{"compound": "Ca5GaBr5", "space_group": "C2/m", "method": "r2SCAN+rVV10", "calculated bandgap energy [eV]": 0.72}
{"compound": "Hf6MnPt2", "space_group": "Amm2", "method": "r2SCAN meta-GGA", "bare plasma frequency ωpl [eV]": 2.35, "vF,rms [×10⁵ m/s]": 2.04, "interconnect figure of merit ρλ [×10⁻¹⁶ Ω m²]": 19.9, "lowest plasma frequency ωp [eV]": 1.54, "ωp,max [eV]": 3.29, "best-axis ρλ [×10⁻¹⁶ Ω m²]": 10.8}
{"compound": "LiNiUS3", "space_group": "P2_1/m", "method": "r2SCAN meta-GGA", "heat of formation [eV/atom]": -1.36}
{"compound": "Ba3NdRu2O9", "space_group": "P6_3/m", "method": "r2SCAN meta-GGA", "occupation n_5p per Ba atom": 5.9, "barium 5p band centre (filled states only, valence band top at zero) [eV]": -12.21, "occupation n_5d per Nd atom": 1.4, "neodymium 5d band centre (filled states only, valence band top at zero) [eV]": -3.71, "occupation n_4d per Ru atom": 5.7, "ruthenium 4d band centre (filled states only, valence band top at zero) [eV]": -4.30}
{"compound": "Zr2Cu3Ga4", "space_group": "Cmce", "method": "r2SCAN meta-GGA", "spectral extent of optical hyperbolicity [eV]": 0.00, "average interband ε₂ between 800 and 2500 nm": 43}
{"compound": "TlWF6", "space_group": "P-1", "method": "r2SCAN+U", "electron effective mass m* [m_e]": 13.00}
{"compound": "CaV2O(PO4)2", "space_group": "Pnma", "method": "r2SCAN+U", "heat of formation [eV/atom]": -2.79}
{"compound": "Li4Be3(PO4)3Cl", "space_group": "P-43n", "method": "r2SCAN meta-GGA", "electric field gradient (EFG) Vzz at lithium nuclei [×10²¹ V/m²]": 0.006, "η of the EFG at Li": 0.00, "magnitude of e²qQ/h at the Li site [MHz]": 0.0056, "highest NQR transition frequency for Li [MHz]": 0.0028, "electric field gradient (EFG) Vzz at beryllium nuclei [×10²¹ V/m²]": -0.069, "η of the EFG at Be": 0.00}